{"formula": "NbNi3Si2", "sg": "C2/m, monoclinic", "xc": "r2SCAN meta-GGA", "mean distance from the Nb site to its first shell of neighbours [Å]": 2.890}
{"formula": "Co2Nb3Ge4", "sg": "C2/m, monoclinic", "xc": "DFT (PBEsol)", "mean distance from the Nb site to its first shell of neighbours [Å]": 2.811}